First-principles data

At the RPBE level, CrScF₅ (Immm) shows a largest spin moment on one atom of 3.737 μB.
At the PBE+U level, Na₂MnV₂O₇ (P4̄2₁m) shows a largest spin moment on one atom of 4.550 μB.